When orthorhombic lead fluoride (carriers: both) is calculated with HSE06 with spin-orbit coupling where it matters, averaged at 300 K, the mean hole mass in HSE06 is 1.70 mₑ.
We ran HSE06 with spin-orbit coupling where it matters, averaged at 300 K on KSn2Br5 (space group I4/mcm) (carriers: holes) and found that its mean hole mass in HSE06 is 1.72 mₑ.
We ran HSE06 with spin-orbit coupling where it matters, averaged at 300 K, over all directions on platinum(IV) sulfate (Pt(SO4)2) (space group P-3, #147) and found that its mean hole mass in HSE06 is 3.91 mₑ.
We ran HSE06 with spin-orbit coupling where it matters, averaged at 300 K, over all directions on As5Cd2Ga4InS5Zn3 (space group Pm, #6) and found that its mean hole mass in HSE06 is 0.26 mₑ.
When RhSCl (space group P-3m1) is calculated with HSE06 with spin-orbit coupling where it matters, averaged at 300 K, over all directions, the mean hole mass in HSE06 is 1.50 mₑ.
We ran HSE06 with spin-orbit coupling where it matters, averaged at 300 K, over all directions on LiO4RhTi (space group Imma, #74) and found that its mean hole mass in HSE06 is 1.86 mₑ.
When AuO3V (space group Imma, #74) (carriers: holes) is calculated with HSE06 with spin-orbit coupling where it matters, averaged at 300 K, over all directions, the mean hole mass in HSE06 is 0.73 mₑ.
We ran HSE06 with spin-orbit coupling where it matters, averaged at 300 K, over all directions on Ag3Cr7O12 (space group P63/mcm, #193) (carriers: holes) (remark: without spin-orbit coupling) and found that its mean hole mass in HSE06 is 8.80 mₑ.